Computed values

- ZnIn<sub>2</sub>S<sub>4</sub>, mercury dopant on an indium site (Hg<sub>In</sub>) (4-fold site) in a sheet, sublattice concentration 1/8: DFT-r2SCAN (remark: doubtful: the moment doesn't fit the electron count, so bands are partly filled on this k-mesh) total magnetic moment per cell 0.556 Bohr magnetons, maximum local spin moment 0.094 Bohr magnetons
- ordered In<sub>0.875</sub>Al<sub>0.125</sub>P<sub>0.875</sub>As<sub>0.125</sub> (space group Pm), neutral vacancy on the phosphorus sublattice (V<sub>P</sub>) (site 2 of 7), supercell of 32 atoms: MVS (remark: doubtful) total magnetic moment per cell 0.333 Bohr magnetons, maximum local spin moment 0.060 Bohr magnetons
- perovskite KVF<sub>3</sub>, strontium dopant on a potassium site (Sr<sub>K</sub>), sublattice concentration 1/8: DFT-PBEsol (remark: not the ground state) total magnetic moment per cell 24.93 Bohr magnetons, maximum local spin moment 2.413 Bohr magnetons
- GeCu<sub>2</sub>O<sub>4</sub> (space group C2/c), boron dopant on a germanium site (B<sub>Ge</sub>), sublattice concentration 1/4: BEEF-vdW (remark: doubtful) total magnetic moment per cell 0.075 Bohr magnetons, maximum local spin moment 0.479 Bohr magnetons